First-principles data

RPBE gives the Al–C complex (Al_{B}–C_{B}) in h-boron nitride (charge state -1, C1 symmetry, experimental lattice parameters) (remark: the defect's name may not fit its relaxed structure) a d_min(C–N) at the defect of 1.319 Å.